r2SCAN gives orthorhombic TaAlB (space group Cmcm, No. 63) a V/N of 12.4 Å³ per atom.
PBEsol predicts that monoclinic Zr6Ni2ON (space group C2/m, No. 12) has a speed of sound (longitudinal, polycrystalline) of 6.123 km/s, an aggregate shear-wave velocity VS of 3.329 km/s and a θD from elastic constants of 442.0 K.
PET-OMat-S (machine-learned potential) predicts that Ca3S2Te (space group P-3m1) has a V/N of 26.2 Å³ per atom.
vdW-DF predicts that Si2N2O (space group Cmc21) (+1.5% biaxial strain in the (001) plane) has a theoretical min. direct gap of 5.259 eV.
Experimentally, Cd2SnO4 (phase not stated) has an electron mass of 0.36 m_e (film, 7e+20 carriers per cm³, 298 K, degenerate n-type, sputtered, from real permittivity, optical Drude analysis). PBEsol predicts that monoclinic Cd2SnO4 (space group C2/m, No. 12) has an electron band mass of 0.22 m_e.
LDA gives rhombohedral BiGa3S2Te4 (space group R3m, No. 160) a V/N of 24.6 Å³ per atom.
LDA gives trigonal Ga2Al2N3P (space group P3m1, No. 156) a DOS within ~0.2 eV of EF of 0.048 states/eV per atom.
rigid-ion Morse (force field) predicts that orthorhombic Ba2GeO4 (space group Fddd, No. 70) has a lowest optical phonon frequency at Γ (imaginary shown as negative) of 28.38 cm^-1.
HSE06 predicts that rhombohedral HgZn3S3Te (space group R3m, No. 160) has a theoretical E_gap of 0.00 eV.
HSE06 gives tetragonal LuOsSi3 (space group I4mm, No. 107) a bulk modulus B0 of 141 GPa.
HISS predicts that monoclinic Y2ScPt6Pd3 (space group C2/m, No. 12) has a theoretical E_gap of 0.00 eV.
B3PW91 predicts that rhombohedral GaInS2 (space group R3m, No. 160) (constrained to the ScInS2 lattice) (remark: doubtful: a control may not isolate what it is meant to, or may not be quite as described) has a theoretical min. direct gap of 1.948 eV.